{"compound": "tetragonal SrTiO3", "space_group": "I4/mcm", "system": "Au on Ti's site, charge -2, spin 1/2, about C1 symmetry, nucleus: Sr with 11 O at 2.55 to 2.91 Å, 3.4 Å from the atom with the most spin", "method": "DFT-HSE06", "remark": "this charge is never the stable one; some of the distortion may be the host's own; the isotropic part lacks core polarization", "smallest-magnitude principal value of the ⁸⁷Sr hyperfine tensor [MHz]": 0.60, "intermediate-magnitude principal value of the ⁸⁷Sr hyperfine tensor [MHz]": 0.66, "⁸⁷Sr principal hyperfine coupling constant of largest magnitude [MHz]": 0.69}